Calculated properties

amorphous InGaZnO4 generated with a cooling rate of 270 K/ps, Ga atom (bonded to 4 O; 3.25 Å from the defect) at an O vacancy holding two H (charge 0; as two H on metals; the missing O was bonded to 2 In, 1 Ga and 1 Zn; nearest metals Ga at 1.8 Å, In at 2.2 Å, In at 2.3 Å, Zn at 2.3 Å and In at 3.6 Å) | r2SCAN meta-GGA (remark: not checked against measurements; a learned potential made the glass; with the core hole its sign may differ) | Ga 1s BE shift (initial state only) vs. mean Ga BE of the defect-free film 0.36 eV | defect-induced initial-state shift in the Ga 1s binding energy of the same atom 0.32 eV
amorphous SiO2 with 4.1 OH per nm², reaction O-H* + (O)2ZrCl2* → (O)3ZrCl* + HCl (later ligand exchange; following O-H* + ZrCl4 → O-ZrCl3* + HCl and then O-H* + O-ZrCl3* → (O)2ZrCl2* + HCl; the grafted Zr is bonded to two O and one OH of the surface), 1.45 nm² cell | transition-state theory on RPBE//r2SCAN+rVV10 (remark: r2SCAN+rVV10 missed its lab check on barriers; one patch of a glass that a learned potential made; the products lie above the transition state) | log10(k/s⁻¹) at 100 °C 2.9 | log10(k/s⁻¹) at 200 °C 5.1 | log10(k/s⁻¹) at 300 °C 6.6 | log10(k/s⁻¹) at 400 °C 7.6